First-principles data

GGA-PBEsol gives a single Cr adatom at a square-microfacet (A-type) step on the Cu(111) surface an energy at the step's foot relative to the terrace of -0.669 eV.